Computed values

At the r2SCAN level, Ce₂S₃F (space group Ibam) shows an electrons per atom (filled shells, Ce 5d) of 1.6, a band centre from the Fermi level (filled shells, Ce 5d) of -3.41 eV, an electrons per atom (filled shells, Ce 4f) of 1.0, a band centre from the Fermi level (filled shells, Ce 4f) of -0.97 eV, an electrons per atom (filled shells, S 3p) of 4.5 and a band centre from the Fermi level (filled shells, S 3p) of -2.50 eV.
At the r2SCAN level, AgLa₃C (space group C2/m) shows an electrons per atom (filled shells, La 5d) of 2.1, an electrons per atom (filled shells, La 4f) of 0.1, a band centre from the Fermi level (filled shells, La 4f) of -1.47 eV, an electrons per atom (filled shells, Ag 4d) of 9.8, a band centre from the Fermi level (filled shells, Ag 4d) of -5.08 eV and an electrons per atom (filled shells, C 2p) of 3.1.
According to r2SCAN+rVV10, C₂₄H₂₀I₈N₂ (space group P-1) has an electrons per atom (filled shells, C 2p) of 2.7, a band centre from the valence band top (filled shells, C 2p) of -5.44 eV, an electrons per atom (filled shells, H 1s) of 0.7, a band centre from the valence band top (filled shells, H 1s) of -6.39 eV, an electrons per atom (filled shells, N 2p) of 2.6 and a band centre from the valence band top (filled shells, N 2p) of -6.57 eV.
At the r2SCAN level, Pt₂Rh₄Mg₂B (space group I4/mmm) shows an electrons per atom (filled shells, Rh 4d) of 8.4, a band centre from the Fermi level (filled shells, Rh 4d) of -2.48 eV, an electrons per atom (filled shells, Pt 5d) of 9.0, a band centre from the Fermi level (filled shells, Pt 5d) of -3.73 eV, an electrons per atom (filled shells, B 2p) of 2.5 and a band centre from the Fermi level (filled shells, B 2p) of -5.15 eV.
At the r2SCAN+rVV10 level, TlCeAgS3 (space group Cmcm) shows an electrons per atom (filled shells, Ce 4f) of 1.0, a band centre from the valence band top (filled shells, Ce 4f) of -1.06 eV, an electrons per atom (filled shells, S 3p) of 4.5 and a band centre from the valence band top (filled shells, S 3p) of -2.24 eV.
At the r2SCAN level, TiMn₃Se₆ (space group R3) shows an electrons per atom (filled shells, Mn 3d) of 5.3, a band centre from the Fermi level (filled shells, Mn 3d) of -3.59 eV, an electrons per atom (filled shells, Ti 3d) of 2.6, a band centre from the Fermi level (filled shells, Ti 3d) of -2.75 eV, an electrons per atom (filled shells, Se 4p) of 4.7 and a band centre from the Fermi level (filled shells, Se 4p) of -3.14 eV.
At the r2SCAN level, Ba₃O₂S (space group P-3m1) shows an electrons per atom (filled shells, Ba 5p) of 6.0, a band centre from the valence band top (filled shells, Ba 5p) of -11.44 eV, an electrons per atom (filled shells, O 2p) of 5.4, a band centre from the valence band top (filled shells, O 2p) of -1.01 eV, an electrons per atom (filled shells, S 3p) of 5.5 and a band centre from the valence band top (filled shells, S 3p) of -0.78 eV.
At the r2SCAN level, Ca2Ag2Sn3 (space group Cmcm) shows an electrons per atom (filled shells, Ag 4d) of 9.8, a band centre from the Fermi level (filled shells, Ag 4d) of -5.03 eV, an electrons per atom (filled shells, Sn 5s) of 1.6, a band centre from the Fermi level (filled shells, Sn 5s) of -7.40 eV, an electrons per atom (filled shells, Sn 5p) of 3.4 and a band centre from the Fermi level (filled shells, Sn 5p) of -2.34 eV.
At the r2SCAN level, Mn₂SrAsP (space group I4mm) shows an electrons per atom (filled shells, Mn 3d) of 5.6, a band centre from the valence band top (filled shells, Mn 3d) of -3.12 eV, an electrons per atom (filled shells, As 4s) of 1.7, a band centre from the valence band top (filled shells, As 4s) of -11.12 eV, an electrons per atom (filled shells, As 4p) of 4.5 and a band centre from the valence band top (filled shells, As 4p) of -2.98 eV.
At the r2SCAN level, Co₂La₃B₂N₃ (space group I4/mmm) shows an electrons per atom (filled shells, La 5d) of 1.6, a band centre from the Fermi level (filled shells, La 5d) of -2.71 eV, an electrons per atom (filled shells, La 4f) of 0.2, a band centre from the Fermi level (filled shells, La 4f) of -2.07 eV, an electrons per atom (filled shells, Co 3d) of 7.9 and a band centre from the Fermi level (filled shells, Co 3d) of -1.42 eV.
According to r2SCAN, BaAgGaGe2 (space group I-4m2) has an electrons per atom (filled shells, Ba 5p) of 6.0, a band centre from the Fermi level (filled shells, Ba 5p) of -13.86 eV, an electrons per atom (filled shells, Ag 4d) of 9.8, a band centre from the Fermi level (filled shells, Ag 4d) of -5.18 eV, an electrons per atom (filled shells, Ga 4s) of 1.3 and a band centre from the Fermi level (filled shells, Ga 4s) of -6.33 eV.
At the r2SCAN level, TaPtZnO₆ (space group P4₂nm) shows an electrons per atom (filled shells, O 2p) of 4.9 and a band centre from the Fermi level (filled shells, O 2p) of -3.34 eV.
According to r2SCAN, Mg3Au7 (space group C2/m) has an electrons per atom (filled shells, Au 5d) of 9.8 and a band centre from the Fermi level (filled shells, Au 5d) of -4.84 eV.
According to r2SCAN+rVV10, Lu4Po3S4 (space group C2/m) has an electrons per atom (filled shells, Lu 5d) of 1.9, an electrons per atom (filled shells, Lu 4f) of 14, a band centre from the valence band top (filled shells, Lu 4f) of -4.87 eV, an electrons per atom (filled shells, Po 6p) of 4.3, a band centre from the valence band top (filled shells, Po 6p) of -2.09 eV and an electrons per atom (filled shells, S 3p) of 4.7.
At the r2SCAN level, Zr₃Y₅ (space group Cmmm) shows an electrons per atom (filled shells, Y 4d) of 2.1, a band centre from the Fermi level (filled shells, Y 4d) of -1.10 eV, an electrons per atom (filled shells, Zr 4d) of 3.0 and a band centre from the Fermi level (filled shells, Zr 4d) of -0.98 eV.
At the r2SCAN+rVV10 level, CeKGeS₄ (space group P2₁) shows an electrons per atom (filled shells, K 3p) of 6.0, a band centre from the valence band top (filled shells, K 3p) of -14.22 eV, an electrons per atom (filled shells, Ce 5d) of 1.7, an electrons per atom (filled shells, Ce 4f) of 1.2, a band centre from the valence band top (filled shells, Ce 4f) of -0.30 eV and an electrons per atom (filled shells, Ge 4s) of 1.1.
According to r2SCAN, IrRhFe₁₄ (space group P4/mmm) has an electrons per atom (filled shells, Fe 3d) of 6.7, a band centre from the Fermi level (filled shells, Fe 3d) of -2.43 eV, an electrons per atom (filled shells, Rh 4d) of 8.4, a band centre from the Fermi level (filled shells, Rh 4d) of -3.09 eV, an electrons per atom (filled shells, Ir 5d) of 8.1 and a band centre from the Fermi level (filled shells, Ir 5d) of -3.33 eV.
According to r2SCAN, Cu₃Pd₄Te (space group Fmmm) has an electrons per atom (filled shells, Te 5p) of 4.0 and a band centre from the Fermi level (filled shells, Te 5p) of -5.64 eV.
According to r2SCAN+rVV10, Tl2SrZrSe4 (space group P2/m) has an electrons per atom (filled shells, Tl 6s) of 1.9, a band centre from the valence band top (filled shells, Tl 6s) of -5.40 eV, an electrons per atom (filled shells, Tl 6p) of 1.0, an electrons per atom (filled shells, Zr 4d) of 2.6, an electrons per atom (filled shells, Se 4p) of 4.8 and a band centre from the valence band top (filled shells, Se 4p) of -2.95 eV.
According to r2SCAN, Pt₄PdLa (space group P-6m2) has an electrons per atom (filled shells, La 5d) of 1.9, a band centre from the Fermi level (filled shells, La 5d) of -3.30 eV, an electrons per atom (filled shells, La 4f) of 0.2, a band centre from the Fermi level (filled shells, La 4f) of -2.26 eV, an electrons per atom (filled shells, Pd 4d) of 9.2 and a band centre from the Fermi level (filled shells, Pd 4d) of -2.96 eV.
At the r2SCAN level, CaSiO₃ (calcium metasilicate) (space group C2/c) shows an electrons per atom (filled shells, Si 3p) of 0.9, a band centre from the valence band top (filled shells, Si 3p) of -4.09 eV, an electrons per atom (filled shells, O 2p) of 5.2 and a band centre from the valence band top (filled shells, O 2p) of -2.30 eV.
According to r2SCAN+rVV10, PuCeCs₂Se₄ (space group P2/m) has an electrons per atom (filled shells, Pu 5f) of 5.3, a band centre from the valence band top (filled shells, Pu 5f) of -1.10 eV, an electrons per atom (filled shells, Se 4p) of 4.8 and a band centre from the valence band top (filled shells, Se 4p) of -2.66 eV.
According to r2SCAN+rVV10, C₂H₈Cl₂N₄NiS₂ (space group Cc) has an electrons per atom (filled shells, H 1s) of 0.5, a band centre from the valence band top (filled shells, H 1s) of -8.47 eV, an electrons per atom (filled shells, S 3p) of 4.4, a band centre from the valence band top (filled shells, S 3p) of -2.32 eV, an electrons per atom (filled shells, Cl 3p) of 5.6 and a band centre from the valence band top (filled shells, Cl 3p) of -2.55 eV.
According to r2SCAN+U, VCrInF₆ (space group P312) has an electrons per atom (filled shells, In 5s) of 1.9, a band centre from the valence band top (filled shells, In 5s) of -2.67 eV, an electrons per atom (filled shells, In 5p) of 0.3, a band centre from the valence band top (filled shells, In 5p) of -6.45 eV, an electrons per atom (filled shells, Cr 3d) of 3.9 and a band centre from the valence band top (filled shells, Cr 3d) of -4.56 eV.
According to r2SCAN, NiRu2Ir6 (space group C2/m) has an electrons per atom (filled shells, Ni 3d) of 8.8, a band centre from the Fermi level (filled shells, Ni 3d) of -2.04 eV, an electrons per atom (filled shells, Ru 4d) of 7.2, a band centre from the Fermi level (filled shells, Ru 4d) of -3.36 eV, an electrons per atom (filled shells, Ir 5d) of 7.8 and a band centre from the Fermi level (filled shells, Ir 5d) of -3.92 eV.
At the r2SCAN+U level, TiCrO₄ (space group P2₁/c) shows an electrons per atom (filled shells, Cr 3d) of 3.9, a band centre from the Fermi level (filled shells, Cr 3d) of -3.23 eV, an electrons per atom (filled shells, Ti 3d) of 1.8, a band centre from the Fermi level (filled shells, Ti 3d) of -4.05 eV, an electrons per atom (filled shells, O 2p) of 4.9 and a band centre from the Fermi level (filled shells, O 2p) of -3.32 eV.
According to r2SCAN+rVV10, TlPH2Se2 (space group C2/m) has an electrons per atom (filled shells, Se 4p) of 4.5 and a band centre from the valence band top (filled shells, Se 4p) of -1.78 eV.
At the r2SCAN+rVV10 level, Ba₆P₂I₃Cl (space group C2/m) shows an electrons per atom (filled shells, Cl 3p) of 5.8 and a band centre from the Fermi level (filled shells, Cl 3p) of -6.78 eV.
At the r2SCAN level, SnRu₂CoSc₄ (space group R-3m) shows an electrons per atom (filled shells, Sn 5s) of 1.4, a band centre from the Fermi level (filled shells, Sn 5s) of -8.16 eV, an electrons per atom (filled shells, Sn 5p) of 3.2 and a band centre from the Fermi level (filled shells, Sn 5p) of -2.90 eV.
According to r2SCAN, Pa3Ru2RhGa3 (space group P-62m) has an electrons per atom (filled shells, Pa 6d) of 3.1, a band centre from the Fermi level (filled shells, Pa 6d) of -2.76 eV, an electrons per atom (filled shells, Pa 5f) of 1.6, a band centre from the Fermi level (filled shells, Pa 5f) of -1.38 eV, an electrons per atom (filled shells, Ru 4d) of 7.2 and a band centre from the Fermi level (filled shells, Ru 4d) of -2.61 eV.
At the r2SCAN+U level, AgCuPO4 (space group I-4) shows an electrons per atom (filled shells, O 2p) of 5.1 and a band centre from the valence band top (filled shells, O 2p) of -4.03 eV.
At the r2SCAN level, ZnGa7 (space group Fm-3m) shows an electrons per atom (filled shells, Zn 3d) of 10, a band centre from the Fermi level (filled shells, Zn 3d) of -7.72 eV, an electrons per atom (filled shells, Ga 4s) of 1.2, a band centre from the Fermi level (filled shells, Ga 4s) of -5.36 eV, an electrons per atom (filled shells, Ga 4p) of 1.9 and a band centre from the Fermi level (filled shells, Ga 4p) of -4.57 eV.